First-principles data

Ta2AlC MAX phase, Sb_Ta center, 1 in every 16 substituted by PBEsol => substitution energy 4.98 eV
nickel orthosilicate spinel, Ag_Ni center, 1 in every 8 substituted by r2SCAN (remark: doubtful: the moment doesn't fit the electron count, so bands are partly filled on this k-mesh) => net spin moment of the cell 14.88 μB, largest spin moment on one atom 1.688 μB
In6P5As (Pm), Si substituting for P (site 2 of 5), 1 in 10 by HSE06 (remark: doubtful) => net spin moment of the cell 0.000 μB, largest spin moment on one atom 0.000 μB
cubic aluminum arsenide, neutral O_i center, supercell of 32 atoms, under aluminum-rich conditions by r2SCAN => formation energy -1.55 eV
TiNb2Ga4 (101) surface (I4/mmm, tetragonal), d_slab = 12.6 Å by optB88-vdW => density of states within about 0.2 eV of the Fermi level 0.561 states/eV per atom
Cs2AgAuTe2 (11-20) surface (P-6m2, hexagonal), d_slab = 4.7 Å by HSE12 => electron affinity 1.53 eV
stannite copper cadmium tin sulfide (I-42m, tetragonal), I_S center, 1 in every 16 substituted by MACE-MPA-0 (machine-learned potential) => substitution energy 0.68 eV
Rh2NiSn (110) surface (Fm-3m, cubic), d_slab = 6.5 Å by HSE12 => net magnetic moment 0.51 μB/atom
HfGe2Si3N8 (C2/m, monoclinic), Sn_Si center (6-fold site), 1 in every 6 substituted by r2SCANh => calculated widest gap near the Fermi level 2.353 eV, calculated gap between filled and empty levels 2.353 eV
tin disulfide (R-3m, rhombohedral), nanosheet, 3 monolayers by r2SCAN+D3(BJ) => mean electron effective mass 0.41 m_e
BiSb3 (R-3m) by MACE-MPA-0 (machine-learned potential) => volume 33.7 Å³/atom
PdAgSn4 (101) surface (P4/mmm, tetragonal), d_slab = 15.1 Å by r2SCAN+SOC (remark: doubtful: it includes the strain energy of another functional's geometry) => surface energy 0.51 J/m2
Ge2Bi2Te5 (P1, triclinic), neutral V_Te center (site 6 of 10), 36-atom host supercell by PBEsol => mean outward shift of the defect site's first shell of neighbours -0.094 Å, largest shift of a host atom 1.125 Å
Mg2Pd3Sn2 (R3m, rhombohedral) by r2SCAN+SOC (remark: doubtful: it includes the strain energy of another functional's geometry) => formation energy -0.64 eV/atom
In2TeMoO8 (010) surface (Cmmm, orthorhombic), d_slab = 10.4 Å by HSE06 => electron affinity 5.36 eV
Ti4TaRu3Al2 (110) surface (P4mm, tetragonal), d_slab = 8.5 Å by HSE06 (remark: doubtful: it includes the strain energy of another functional's geometry) => surface energy 2.07 J/m2